LDA gives a free-standing 2D crystal of CdI2-type PtO2 (1 layer) a conduction-band effective mass of 1.40 m_0.

PBE predicts that a neutral missing phosphorus atom (site 1 of 3) in a sheet of SiP (36-atom cell) has a vacuum work function of 4.9 eV.